DFT results

vdW-DF-cx run on Hf₂CSb in P6₃/mmc finished: heat of formation = -0.84 eV/atom
r2SCAN meta-GGA run on BaPt2Si in Pmmn finished: heat of formation = -0.92 eV/atom
HSE06 hybrid DFT run on RhCuAl3 in I4mm (remark: doubtful: it includes the strain energy of another functional's geometry) finished: heat of formation = -0.60 eV/atom
DFT-LDA run on HfRb₄S₄ in I4̄2m (remark: doubtful: it relaxed to a cell whose proportions differ from the given one's by over 8%) finished: heat of formation = -1.46 eV/atom
DFT (PBEsol) run on CuLi₈ in I4/mmm finished: heat of formation = 0.03 eV/atom
r2SCAN meta-GGA run on AlIrTcTa in P4̄3m finished: heat of formation = -0.79 eV/atom
LAK run on Y₃As₂Bi in P3̄m1, ordered P3m1 structure with 33% unlike-atom pairs (remark: doubtful: it includes the strain energy of another functional's geometry) finished: heat of formation = -1.38 eV/atom
DFT-LDA run on CoMo₄Nb in F4̄3m (remark: not the ground state; doubtful: it includes the strain energy of another functional's geometry) finished: heat of formation = 0.46 eV/atom
AM05 run on La₆As₃PSe₂ in C2/m (remark: doubtful: it includes the strain energy of another functional's geometry) finished: heat of formation = -1.72 eV/atom
AM05 run on In₂NiIr₂Zr₃Mg in Amm2 (remark: doubtful: it includes the strain energy of another functional's geometry) finished: heat of formation = -0.56 eV/atom
WC run on Pt₆Ti₂B in Fm3̄m (remark: doubtful: it includes the strain energy of another functional's geometry) finished: heat of formation = -0.61 eV/atom
AM05 run on NbAuAl in P63/mmc finished: heat of formation = -0.32 eV/atom
DFT-LDA run on Sr₂TeI₂ in R3̄m finished: heat of formation = -2.09 eV/atom
TM run on Au₇PdCu in P3̄1c (remark: doubtful: it includes the strain energy of another functional's geometry) finished: heat of formation = -0.02 eV/atom
DFT (PBEsol) run on SnSc₃N₂ in P6₃/mmc finished: heat of formation = -1.66 eV/atom
RPA@r2SCAN run on ZnCa in Cmcm finished: heat of formation = -0.19 eV/atom